Task: estimate the transition-state theory on r²SCAN+rVV10 result for the reaction RuCp2 → Ru(C5H5)* + C5H5* (dissociative adsorption) on bare Ta(110) (1.23 nm² cell) (remark: this method missed its lab check on barriers; a higher saddle may lie on the way; the saddle covers only a later part of the step).
Answer: log10 of the rate constant of crossing the barrier in s⁻¹ (from an intermediate, 100 °C) 7.4, log10 of the rate constant of crossing the barrier in s⁻¹ (from an intermediate, 200 °C) 8.6, log10 of the rate constant of crossing the barrier in s⁻¹ (from an intermediate, 300 °C) 9.5 and log10 of the rate constant of crossing the barrier in s⁻¹ (from an intermediate, 400 °C) 10.1

Q: What does transition-state theory on RPBE//r²SCAN+rVV10 give for the reaction SH* → S* + H* (decomposition of an adsorbed fragment; the group's H moves to a surface Si atom that is two bonds from its site, and its S atom bonds to a surface Si atom that is two bonds from its site) at the two atoms of one dimer (Si-SH and Si-H) on clean Si(001)-(2×1) apart from the reaction site (2.36 nm² cell) (remark: r2SCAN+rVV10 missed its lab check on barriers; a spin crossing wasn't calculated)?
A: The log10 of the rate constant of crossing the barrier in s⁻¹ (from the start of the path, 400 °C) is 7.7, the log10 of the rate constant of crossing the barrier in s⁻¹ (from the start of the path, 600 °C) is 8.7, the log10 of the rate constant of crossing the barrier in s⁻¹ (from the start of the path, 800 °C) is 9.4 and the log10 of the rate constant of crossing the barrier in s⁻¹ (from the start of the path, 1000 °C) is 9.9.

Q: What does transition-state theory on rev-vdW-DF2//r²SCAN+rVV10 give for the reaction Si2Cl6(g) + H* → SiCl3* + SiHCl3(g) (exchange with a surface group; the two bonds swap partners) at a surface Ge atom next to Si on H-terminated Si(001)-(2×1) (2.36 nm² cell) (remark: not checked against measurements; a lower path may exist)?
A: The log10 of the rate constant of crossing the barrier in s⁻¹ (from the adsorbed state, 800 °C) is 3.5 and the log10 of the rate constant of crossing the barrier in s⁻¹ (from the adsorbed state, 1000 °C) is 5.0.

Task: estimate the transition-state theory on rev-vdW-DF2//r²SCAN+rVV10 result for the reaction O-H* + (O)2WF4* → (O)3WF3* + HF (later ligand exchange; following O-H* + WF6 → O-WF5* + HF and then O-H* + O-WF5* → (O)2WF4* + HF; the grafted W is bonded to two O of the surface) on a-SiO2 with 4.1 OH/nm² (1.45 nm² cell) (remark: r2SCAN+rVV10 missed its lab check on barriers; a higher saddle may lie on the way; may be largely strain; one patch of a glass that a learned potential made).
Answer: log10 of the rate constant of crossing the barrier in s⁻¹ (100 °C) -15.3, log10 of the rate constant of crossing the barrier in s⁻¹ (200 °C) -9.5, log10 of the rate constant of crossing the barrier in s⁻¹ (300 °C) -5.8 and log10 of the rate constant of crossing the barrier in s⁻¹ (400 °C) -3.2

Q: What does transition-state theory on RPBE//r²SCAN+rVV10 give for the etch step *MoO2Cl + *Cl → MoO2Cl2(g) (the Mo is an adatom, and takes Cl from the terrace) on Mo(110) with 0.9 Cl per nm² on its terrace (1.12 nm² cell) (remark: not checked against measurements; a higher saddle may lie on the way; the products lie above the transition state)?
A: The log10 of the rate constant of crossing the barrier in s⁻¹ (25 °C) is 0.2, the log10 of the rate constant of crossing the barrier in s⁻¹ (250 °C) is 5.7 and the log10 of the rate constant of crossing the barrier in s⁻¹ (600 °C) is 8.6.

Q: What does transition-state theory on RPBE//r²SCAN+rVV10 give for the ligand transfer F* + HCl → Cl* + HF, which hands Cl to a top Hf atom (originally bonded to 5 F and 1 O) on amorphous HfO2 with 6.7 F/nm² (1.19 nm² cell) (remark: r2SCAN+rVV10 missed its lab check on barriers; a lower path may exist; a more strongly bound state lies off this path; one patch of a glass that a learned potential made; the barrier may be largely the molecule's release from another site; the products lie above the transition state; the surface is metastable, as it has a lower form)?
A: The log10 of the rate constant of crossing the barrier in s⁻¹ (from the adsorbed state, 150 °C) is 6.2.

Task: estimate the transition-state theory on rev-vdW-DF2//r²SCAN+rVV10 result for the reaction Al (adatom) + Si (top layer) → Al (top layer) + Si (adatom) (an adatom's exchange into the top layer) on Si0.5Ge0.5 (001) 2x1, clean, fully strained to Si, in-plane strain −2.0% (2.36 nm² cell) (remark: not checked against measurements; one random arrangement of the alloy).
Answer: log10 of the rate constant of crossing the barrier in s⁻¹ (400 °C) 5.1, log10 of the rate constant of crossing the barrier in s⁻¹ (600 °C) 7.0, log10 of the rate constant of crossing the barrier in s⁻¹ (800 °C) 8.1 and log10 of the rate constant of crossing the barrier in s⁻¹ (1000 °C) 8.9

Task: estimate the transition-state theory on RPBE//r²SCAN+rVV10 result for the reaction NH2* → NH* + H* (decomposition of an adsorbed fragment; the group's H moves to a surface C atom that is two bonds from its site) at two neighbouring atoms of a step's edge (C-NH2 and bare C) on 4H-polytype SiC, (0001) surface with bilayer steps, remaining dangling bonds terminated by H (2.62 nm² cell) (remark: r2SCAN+rVV10 missed its lab check on barriers; the reference surface relaxed to a lower form).
Answer: log10 of the rate constant of crossing the barrier in s⁻¹ (1100 °C) 9.5, log10 of the rate constant of crossing the barrier in s⁻¹ (1350 °C) 10.0 and log10 of the rate constant of crossing the barrier in s⁻¹ (1600 °C) 10.4

Q: What does transition-state theory on HSE06-D3(BJ)//r²SCAN+rVV10 give for the reaction H* + H* → H2(g) (recombinative desorption) at two bonded surface atoms (Al-H and N-H) on AlN (11-20) surface, otherwise clean (1.07 nm² cell) (remark: r2SCAN+rVV10 missed its lab check on barriers)?
A: The log10 of the rate constant of crossing the barrier in s⁻¹ (1100 °C) is 7.6, the log10 of the rate constant of crossing the barrier in s⁻¹ (1350 °C) is 8.4 and the log10 of the rate constant of crossing the barrier in s⁻¹ (1600 °C) is 9.0.

Task: estimate the transition-state theory on HSE06-D3(BJ)//r²SCAN+rVV10 result for the reaction AsH3(g) → AsH2* + H* (dissociative adsorption; AsH2 goes to the Si atom and H to the Sn atom) at the two atoms of one dimer (bare Si and bare Sn) on clean Si(001)-(2×1) surface (2.36 nm² cell) (remark: r2SCAN+rVV10 missed its lab check on barriers; a lower path may exist).
Answer: log10 of the rate constant of crossing the barrier in s⁻¹ (from the adsorbed state, 800 °C) 8.0 and log10 of the rate constant of crossing the barrier in s⁻¹ (from the adsorbed state, 1000 °C) 8.7

Task: estimate the transition-state theory on HSE06-D3(BJ)//r²SCAN+rVV10 result for the etch step (*N)2(*NH)Si(OH) + HF(g) + H2O(g) → (*N)2SiF(OH)···*NH2 + H2O(g) (HF adding across the Si-N back bond (to *NH), with H2O as the proton's relay) on β-Si3N4(0001) surface with 6.0 NH2 groups and 6.0 NH groups per nm² (1.50 nm² cell) (remark: r2SCAN+rVV10 missed its lab check on barriers; the products lie above the transition state).
Answer: log10 of the rate constant of crossing the barrier in s⁻¹ (from the adsorbed state, 25 °C) -8.6, log10 of the rate constant of crossing the barrier in s⁻¹ (from the adsorbed state, 250 °C) 0.1 and log10 of the rate constant of crossing the barrier in s⁻¹ (from the adsorbed state, 600 °C) 4.8

Task: estimate the transition-state theory on r²SCAN+rVV10 result for the reaction O-H* + Ti(OiPr)4 → O-Ti(OiPr)3* + iPrOH (first ligand exchange) on OH/H-terminated Ge(100)-(2×1), one of each per dimer, with all OH groups on the same side of the dimer row (1.28 nm² cell) (remark: this method missed its lab check on barriers; crowded by its periodic images; the products lie above the transition state).
Answer: log10 of the rate constant of crossing the barrier in s⁻¹ (from the adsorbed state, 100 °C) 9.8, log10 of the rate constant of crossing the barrier in s⁻¹ (from the adsorbed state, 200 °C) 10.4, log10 of the rate constant of crossing the barrier in s⁻¹ (from the adsorbed state, 300 °C) 10.8 and log10 of the rate constant of crossing the barrier in s⁻¹ (from the adsorbed state, 400 °C) 11.1

Q: What does transition-state theory on HSE06-D3(BJ)//r²SCAN+rVV10 give for the reaction Sc (adatom) + In (top layer) → Sc (top layer) + In (adatom) (an adatom's exchange into the top layer) on clean InN(10-10) (1.61 nm² cell) (remark: not checked against measurements; its electronic state is in doubt)?
A: The log10 of the rate constant of crossing the barrier in s⁻¹ (400 °C) is 11.3, the log10 of the rate constant of crossing the barrier in s⁻¹ (550 °C) is 11.6 and the log10 of the rate constant of crossing the barrier in s⁻¹ (700 °C) is 11.8.

Q: What does transition-state theory on r²SCAN+rVV10 give for the reaction Si2H6(g) → SiH3* + SiH3* (dissociative adsorption) at the two atoms of one dimer (bare Si and bare Si) on H-terminated Si0.75Ge0.25(001)-(2×1) apart from the reaction site (2.41 nm² cell) (remark: this method missed its lab check on barriers; one random arrangement of the alloy)?
A: The log10 of the rate constant of crossing the barrier in s⁻¹ (from the adsorbed state, 800 °C) is 10.2 and the log10 of the rate constant of crossing the barrier in s⁻¹ (from the adsorbed state, 1000 °C) is 10.5.